| Compound | Case | Functional | Remark | Quadrupole coupling C_Q of ¹⁷O [MHz] | Field-gradient asymmetry η |
|---|---|---|---|---|---|
| In-Zn-O in the amorphous phase (In:Zn at. ratio 2:1) | O atom (bonded to 3 In and 1 Zn; 3.61 Å from the defect) at an O vacancy with one H 2.5 Å away (charge -1; as H on metal; the missing O was bonded to 4 In; the metals nearest to the vacant site are In at 1.6 Å, In at 1.9 Å, In at 2.4 Å, In at 2.6 Å and Zn at 3.6 Å) | DFT-r2SCAN | such values missed their lab check; a learned potential made the glass; it may ionize in a larger cell; metals trap two of the electrons, and in HSE06 such forms are almost never as stable as charge +1 | -2.87 | 0.50 |